DFT results

[hybrid DFT (HSE06)] HfO₂ over a SiO₂ interfacial layer on Si(110), Si dangling bond (backed by three Si, a centre of the Pb family) near the interface, 0.9 Å from the bottom SiO₂/Si(110) interface (interface 4), on the Si side (remark: one site in one model): net spin magnetic moment in charge state -1 = 0.00 μ_B, shortest interatomic distance from the Si atom to a bonded neighbor, Si, charge state -1 = 2.307 angstrom, IAO charge of the Si atom, charge state -1 = -0.36 e
[hybrid DFT (HSE06)] H_i near the HfO₂/SiO₂/Si₀.₅Ge₀.₅(001) interface (Si₀.₅Ge₀.₅ strained to Si), 3.0 Å into the amorphous SiO2 from interface 2, the first interface of SiO2 with HfO2, bonded to 1 O at charge +1, bonded to 1 Si at charge -1 (remark: one site in one model): net spin magnetic moment in charge state +1 = 0.00 μ_B, d_min of the H atom (bond to O, q = +1) = 0.973 angstrom, IAO charge of the H atom, charge state +1 = 0.45 e
[hybrid DFT (HSE06)] O vacancy with 2 of its neighboring O swapped for 2 N, near the a-HfO₂/a-In₂O₃ interface, in the amorphous HfO₂, 2.0 Å away from interface 1 (remark: one site in one model): net spin magnetic moment in charge state +3 = 1 μ_B, Hirshfeld spin on the main spin-bearing atom, N, q = +3 = 0.61 μ_B
[hybrid DFT (HSE06)] Sn_Ga with an additional F near the a-SiO₂/a-InGaZnO₄ interface, model 2, in the amorphous InGaZnO₄, 2.5 Å away from interface 1 (remark: one site in one model): net spin magnetic moment in charge state +1 = 1 μ_B, Hirshfeld spin on the main spin-bearing atom, Sn, q = +1 = 0.40 μ_B
[hybrid DFT (HSE06)] C on Se's site in free-standing monolayer WSSe (Janus 2H) (remark: such sites, shapes and spins missed their lab check): M_tot (spin only, q = -2) = 0.0 μ_B, shortest C–W bond length, charge state -2 = 2.02 angstrom, Bader charge of C for the defect in charge state -2 = -1.21 e
[hybrid DFT (HSE06)] an In vacancy with added H near the interface of amorphous Al2O3 on bixbyite In2O3(001), 3.7 Å into the bixbyite In2O3 from interface 1 (remark: one site in one model): net spin magnetic moment in charge state +2 = 2 μ_B, d_min of the H atom (bond to O, q = +2) = 0.966 angstrom, IAO charge of the H atom, charge state +2 = 0.40 e, Hirshfeld spin on the main spin-bearing atom, O, q = +2 = 0.88 μ_B
[hybrid DFT (HSE06)] Si on C's site near the interface of SiO2 on 4H-SiC(11-20), 2.0 Å into the 4H-SiC from interface 2, at a site bonded to 4 Si (remark: one site in one model): net spin magnetic moment in charge state -1 = 1 μ_B, shortest interatomic distance from the Si atom to a bonded neighbor, Si, charge state -1 = 2.174 angstrom, IAO charge of the Si atom, charge state -1 = -0.14 e, Hirshfeld spin on the main spin-bearing atom, Si, q = -1 = 0.22 μ_B
[hybrid DFT (HSE06)] nitrogen replacing a dangling-bond silicon atom back-bonded to three silicon atoms close to the Si(001)–Al₂O₃ interface, 0.9 Å beneath the top (001) surface of Si in contact with Al₂O₃, interface 1 (remark: one site in one model): net spin magnetic moment in charge state -1 = 1 μ_B, d_min of the N atom (bond to Si, q = -1) = 1.75 angstrom, IAO charge of the N atom, charge state -1 = -1.03 e, Hirshfeld spin on the main spin-bearing atom, Si, q = -1 = 0.51 μ_B